Simulation summary

According to transition-state theory on r²SCAN+rVV10, HfCl4 adsorbed on a full inhibitor layer of (dimethylamino)trimethylsilane (bound by SiMe3(NMe2) → SiC5H14N* + ½ H2; 1.9 per nm²) on bare Cu(110) surface (1.08 nm² surface unit cell) (remark: not checked against measurements; with estimated vibrations) has an Arrhenius desorption activation energy of the intact molecule at 250 °C of 1.13 eV, a log₁₀ of the Arrhenius prefactor for desorption of the intact molecule, in s⁻¹, at 250 °C of 17.3, a log10[k<sub>des</sub>,mol (s⁻¹)] at 150 °C of 3.9, a log10[k<sub>des</sub>,mol (s⁻¹)] at 250 °C of 6.4 and a log10[k<sub>des</sub>,mol (s⁻¹)] at 350 °C of 8.2.

At the transition-state theory on rev-vdW-DF2//r²SCAN+rVV10 level, the reaction Ru(tmm)(CO)3 → Ru(tmm)(CO)2* + CO* (Ru(tmm)(CO)3 = tricarbonyl(trimethylenemethane)ruthenium) at a full inhibitor layer of pinacolborane (bound by HBpin → HBpin*; 2.2 per nm²), less one molecule per cell, on clean TiN(100) surface (1.78 nm² surface unit cell, gas-phase pressure of 10 Pa) (remark: not checked against measurements; an unconfirmed saddle; its electronic state is in doubt; the inhibitors move aside, over an unknown barrier; the product can fall back, so it assumes a further step that takes 1 s; with estimated vibrations) shows a log10 of net reaction events per site per second at 150 °C, disregarding competing reactions of 1.0, a log10 of net reaction events per site per second at 250 °C, disregarding competing reactions of -1.8 and a log10 of net reaction events per site per second at 350 °C, disregarding competing reactions of -3.7.

According to r²SCAN+rVV10, the reaction MoO2Br* + H2 → MoHOBr(OH)* on a-HfO<sub>2</sub> (6.7 OH/nm²) bearing O-MoO<sub>2</sub>Br* from O-H* + MoO<sub>2</sub>Br<sub>2</sub> → O-MoO<sub>2</sub>Br* + HBr (1.19 nm² surface unit cell) (remark: one patch of a glass that a learned potential made) has a H–O separation at the saddle point for the bond that forms of 1.19 Å, a Mo–H separation at the saddle point for the bond that forms of 1.93 Å, an interatomic H–H distance at the TS for a bond that breaks of 1.12 Å and a lower bound on the saddle-point imaginary frequency of 1431 1/cm.

According to transition-state theory on optB88-vdW//r²SCAN+rVV10, the reaction Mo(MeCp)(CO)2(NO) → O* + C8H7MoNO2* (Mo(MeCp)(CO)2(NO) = dicarbonyl(methylcyclopentadienyl)(nitrosyl)molybdenum) at a full inhibitor layer of aniline (bound by aniline → C6H6N* + ½ H2; 2.7 per nm²) on bare W(110) surface (1.48 nm² surface unit cell, gas-phase pressure of 10 Pa) (remark: not checked against measurements; a product has no bond to the surface, and might desorb; from a constrained structure, not a true saddle; the top is only an upper limit; the top may be a constrained point on the way into the layer; with estimated vibrations) has a log10 of net reaction events per site per second at 150 °C, disregarding competing reactions of 4.2.